r²SCAN+rVV10 gives the etch step (*NH)2(*O)SiF + HF(g) + NH3(g) → (*NH)2SiF2 + *OH + NH3(g) (HF breaking the Si-O back bond, with NH3 as the proton's relay; NH in place of two of the site's O neighbours) on (101) surface of α-cristobalite SiO2 with a single-silanol density of 4.9 nm⁻² (in-plane cell area of 1.63 nm²) a calculated energy gap Eg of the thin slab with its surface states prior to the reaction of 5.85 eV and a calculated E_LUMO − E_HOMO of the reacted thin slab (surface states counted, any gas product removed) of 5.80 eV.

HSE06-D3(BJ)//r²SCAN+rVV10 predicts that the etch step (*Si)(*SiH)2Si• + CH3F(g) → (*Si)(*SiH)2SiF + CH3(g) (the dangling bond taking F from CH3F) on (110) surface of silicon with every outermost atom terminated by a single hydrogen atom (in-plane cell area of 1.25 nm²) (remark: its k-points omit Γ, so the gap may be too wide) has a calculated energy gap Eg of the thin slab with its surface states prior to the reaction of 1.57 eV, a highest occupied level of the slab relative to the vacuum level before reaction of -5.28 eV, a vacuum-referenced lowest unoccupied eigenvalue of the slab prior to the step of -3.71 eV, a calculated thin-slab bandgap (transition state, surface states included) of 1.12 eV, a calculated E_LUMO − E_HOMO of the reacted thin slab (surface states counted, any gas product removed) of 2.51 eV and a vacuum-referenced energy of the slab's highest occupied state after reaction and desorption of any volatile product of -5.69 eV.

r²SCAN+rVV10 gives the etch step (*N)2SiF2 + H(g) → (*N)SiF2• + *NH (H• breaking the Si-N back bond, from the N side; once the site has reacted with 1 HF) on Si3N4 (amorphous, surface F: 4.3 nm⁻², surface NH: 4.3 nm⁻²) (site with one Si initially coordinated to two F (1.58, 1.58 Å) and two N (1.72, 1.74 Å), cleavage of its 1.74 Å bond, 1.16 nm² surface cell) (remark: one patch of a glass that a learned potential made; one site of one small amorphous model; the surface is metastable, as it has a lower form) a calculated energy gap Eg of the thin slab with its surface states prior to the reaction of 4.18 eV.

HSE06-D3(BJ)//r²SCAN+rVV10 gives the etch step (*Ge)2GeBr2 → the surface without it + GeBr2(g) (GeBr2 leaving; once the site has reacted with 1 HBr) on (111) surface of germanium with every outermost atom terminated by a single bromine atom (in-plane cell area of 1.25 nm²) (remark: includes the strain of a crowded layer; its k-points omit Γ, so the gap may be too wide) a calculated energy gap Eg of the thin slab with its surface states prior to the reaction of 1.69 eV, a highest occupied level of the slab relative to the vacuum level before reaction of -6.08 eV, a vacuum-referenced lowest unoccupied eigenvalue of the slab prior to the step of -4.39 eV and a calculated thin-slab bandgap (transition state, surface states included) of 0.51 eV.